Computed values

- monoclinic ZrO2 (P21/c), Y on Zr's site next to interstitial H, charge -1, spin 1/2, about C1 symmetry, nucleus: Zr with 7 O at 2.08 to 2.26 Å, 3.24 Å from the atom with the most spin: DD-PBE0 on HSE06 geometries (remark: hardly checked against measurements for such a metal; this charge is never the stable one; much of the isotropic part may be the PAW potential's error; the isotropic part is numerically unsure by about 3 MHz; the orbital term is left out, and may be large; the isotropic part lacks core polarization) a_iso(⁹¹Zr) 27.3 MHz
- ordered Hf0.5Zr0.5O2 (Pc), C-Y pair (CO–YZr), polar orthorhombic phase, Hf and Zr in alternate (001) planes, charge +2, spin 1/2, on the O site with 2 Hf and 2 Zr at a mean 2.19 Å, about C1 symmetry, nucleus: Zr with 6 O at 2.06 to 2.19 Å and 1 C at 2.34 Å, 2.34 Å from the atom with the most spin: DD-PBE0 on HSE06 geometries (remark: the isotropic part is numerically unsure by about 3 MHz; the isotropic part lacks core polarization) a_iso(⁹¹Zr) 0.34 MHz